First-principles data

At the harmonic transition-state theory on rev-vdW-DF2 level, the bond-breaking step CH$_{3}$CH$_{2}$I* → CH$_{2}$CH$_{2}$I* + H* on iodine-precovered rhodium (111), 5.0 I nm⁻² (cell cross-section 1.01 nm^2) (remark: this method missed its lab check on clean surfaces' barriers) shows a log₁₀ of the forward rate constant k$_{f}$ (s⁻¹) at 200 °C of 1.9, a log₁₀ of the forward rate constant k$_{f}$ (s⁻¹) at 300 °C of 3.7, a log₁₀ of the forward rate constant k$_{f}$ (s⁻¹) at 400 °C of 5.0 and a decadic logarithm of the reactive sticking coefficient at 300 °C in the absence of blocking by the layer of -8.5.
At the harmonic transition-state theory on rev-vdW-DF2 level, the reaction Ni(iPr-dad)2* → Ni(iPr-dad)* + iPr-dad* on Al/Ni-terminated NiAl(110) precovered with 21.9 Ni per nm² (1.64 nm² cell, iPr-dad: 1,4-diisopropyl-1,4-diazabutadiene) (remark: this method missed its lab check on clean surfaces' barriers; the barrier may be far too high, as the path may not begin at the reactant's lowest pose; the program warned about an electronic state; DFT didn't follow the whole path; may be too fast, as any rise to the separated fragments isn't counted) shows a log₁₀ of the forward rate constant k$_{f}$ (s⁻¹) at 200 °C of 3.4, a log₁₀ of the forward rate constant k$_{f}$ (s⁻¹) at 300 °C of 5.2, a log₁₀ of the forward rate constant k$_{f}$ (s⁻¹) at 400 °C of 6.4 and a log10 of the reactive uptake coefficient per gas-surface collision at T = 300 °C of 0.0.